Simulation summary

We ran r²SCAN on Ta3W2Ru(110) [P4/mmm, #123] (thickness t = 4.5 Å) and found that its vacuum work function is 4.54 eV.
When a neutral P-on-Cu antisite (7-fold site) in La2Cu6P3 [P31m] (33-atom cell) is calculated with r²SCAN, the DOS within ~0.4 eV of EF is 0.327 states/eV per atom.